## gas-phase silylation Ir(cod)Cp + SiH4 → Ir(SiH3)(cod) + CpH, cod: 1,5-cyclooctadiene
ωB97X-D3(BJ) results
new Ir–Si bond length in the first product: 2.38 Å
Mayer's bond order for the new iridium-silicon bond in the first-listed product: 0.93
q_Hirshfeld(Ir) in product 1: 0.15 e
H-C distance (new bond, second product): 1.11 Å
second-product Mayer bond order for the newly created H–C bond: 0.92